Ta5Mn4Ir (space group P4/mmm) by PET-OMat-S (machine-learned potential) -> V/N 14.7 Å^3/atom
CrWP8 (space group C2) by PET-OMat-S (machine-learned potential) -> bulk elastic modulus 122 GPa